Computed values

crystal  space group  system  theory  mean atomic volume [Å³/atom]
Mg2AgInS4  I-42m, tetragonal  -  r²SCAN  23.6
Sc2InAlN4  P2/m, monoclinic  +3.6% axial strain in the [100] direction  PET-OMAD-S (machine-learned potential)  11.0
SrMgZnGa2  I-4m2, tetragonal  at 4 GPa  HISS  20.7
Cs4Zn2SnSi  Amm2, orthorhombic  -  r²SCAN  41.0